First-principles data

Mo2NiPt in P2/m, 2 + 2 superlattice; r2SCAN meta-GGA; average distance from Pt to its 12 nearest neighbors: 2.734 Å; average distance from Ni to its 12 nearest neighbors: 2.686 Å